HgZnTe2 in R3m
functional: Stillinger-Weber (force field)
lowest optical phonon at the zone centre (negative if imaginary): 45.26 cm⁻¹